Calculated properties

r²SCAN predicts that VTa<sub>2</sub>B<sub>6</sub> [P6/mmm, no. 191] has a magnetisation of 0.18 T and a spin polarisation at Fermi level of 21 %.
r²SCAN predicts that La8Au2In [C2/m] has a magnetisation of 0.062 T and a spin polarisation at Fermi level of 2 %.